Simulation summary

Crystal & Symmetry & System & Theory & Remark & ΔE_sub [eV] \\
\hline
GeSe2 & I-42d & In substituting for Ge, 1 in 16 & GGA-PBEsol & - & 0.34 \\
CrNi5 & P-62m, no. 189 & Pd(Ni) (next to 3 Cr and 9 Ni), 1 of 30 replaced & GGA-PBEsol & - & 0.37 \\
Fe2NiTe2 & - & Co(Fe) in a sheet, 1 of 8 replaced & DFT-LDA & doubtful: it includes the strain energy of another functional's geometry & -0.01 \\
InMg5Zn2 & Fmmm, no. 69 & Au(In), 1 of 4 replaced & r2SCAN+SOC & - & -1.30 \\
tausonite (O3SrTi) & - & La(Sr), 1 of 8 replaced & WC & doubtful: it includes the strain energy of another functional's geometry & -1.12 \\
C15 ScAl2 & Fd-3m & Y substituting for Sc, 1 in 8 & SevenNet-0 (machine-learned potential) & - & -0.07 \\
t-O2Zr & - & Re(Zr), 1 of 16 replaced & AM05 & doubtful: it includes the strain energy of another functional's geometry & 8.50 \\
chalcopyrite AlCuS2 & - & Cr(Cu), 1 of 10 replaced & DFT-LDA & doubtful: it includes the strain energy of another functional's geometry & 1.38 \\